the Σ29 (730)[001] symmetric tilt grain boundary in diamond-cubic Si / DFT-PBEsol (remark: from thin grains and few k-points, so it can be tenths of an eV off) / calculated E$_{gap}$: 0.73 eV